Computed values

ωB97M-V//ωB97X-D3(BJ) gives the exchange reaction InCl3(g) + AlH(CH3)2(g) → InHCl2(g) + Al(CH3)2Cl(g) (remark: not checked against measurements) a reaction enthalpy at 298 K of -86.4 kJ/mol, a Gibbs energy of reaction at 100 °C and 1 bar of -89.7 kJ/mol, a Gibbs energy of reaction at 200 °C and 1 bar of -91.0 kJ/mol, a Gibbs energy of reaction at 300 °C and 1 bar of -92.4 kJ/mol and a Gibbs energy of reaction at 400 °C and 1 bar of -93.9 kJ/mol.
rev-vdW-DF2//PBE0-D3(BJ) gives the gas-phase reaction CH2CHC(O)CHCHCCH → CH2CHCO + CHCHCCH (remark: not checked against measurements) a reaction enthalpy at 298 K of 385.9 kJ/mol.
rev-vdW-DF2//PBE0-D3(BJ) predicts that the gas-phase reaction Pt(CH3)3Cp → Pt(CH3)Cp + C2H6 (remark: not checked against measurements; a ground state's spin is unsure) has a reaction enthalpy at 298 K of 85.7 kJ/mol.
PBE0-D3(BJ) predicts that the gas-phase reaction CH3CH(CH3)CH3 → CH3C(CH3)CH3 + H (remark: not checked against measurements) has a reaction enthalpy at 298 K of 381.4 kJ/mol and a reaction entropy at 298 K and 1 bar of 135 J/(mol K).
PBE0-D3(BJ)//ωB97X-D3(BJ) gives gas-phase NH3 activation by RhCl(CO) through oxidative addition to yield RhH(NH2)Cl(CO) (remark: the same calculation in ωB97M-V missed its lab check on transition metals' reaction enthalpies) a reaction enthalpy at 298 K of -20.9 kJ/mol.
PBE0-D3(BJ) gives the gas-phase reaction Al(CH3O)Cl2 → AlCl2 + CH3O (remark: not checked against measurements) a reaction enthalpy at 298 K of 438.6 kJ/mol and a reaction entropy at 298 K and 1 bar of 160 J/(mol K).
CCSD(T)//PBE0-D3(BJ) gives the gas-phase reaction TiHBr3 → TiBr2 + HBr (remark: not checked against measurements) a reaction enthalpy at 298 K of 229.7 kJ/mol.
r2SCAN-D4//PBE0-D3(BJ) gives the gas-phase reaction Ir(acac)(cod) → Ir(acac) + cod (acac: acetylacetonate, cod: 1,5-cyclooctadiene) (remark: not checked against measurements) a reaction enthalpy at 298 K of 494.9 kJ/mol.
r2SCAN-D4//ωB97X-D3(BJ) predicts that the gas-phase proton-transfer reaction MoO2Br2 + N2H4 → MoO2(NH2NH)Br + HBr (remark: the same calculation in ωB97M-V missed its lab check on transition metals' reaction enthalpies) has a reaction enthalpy at 298 K of 17.4 kJ/mol.
PBE0-D3(BJ)//ωB97X-D3(BJ) gives the gas-phase ligand exchange Ru(CH3)Cp(CO)2 + AlH3 → RuH(CH3)(CO)2 + AlH2Cp (remark: not checked against measurements) a reaction enthalpy at 298 K of 133.7 kJ/mol.
ωB97M-V//PBE0-D3(BJ) gives the gas-phase reaction ScBr3 → ScBr2 + Br (remark: not checked against measurements; unsure, as CCSD(T) disagrees) a reaction enthalpy at 298 K of 407.7 kJ/mol.
r2SCAN-D4//ωB97X-D3(BJ) predicts that the gas-phase oxidative addition WCp2 + CH4 → WH(CH3)Cp2 (remark: the same calculation in ωB97M-V missed its lab check on transition metals' reaction enthalpies; strong spin-orbit coupling is left out) has a reaction enthalpy at 298 K of -74.8 kJ/mol.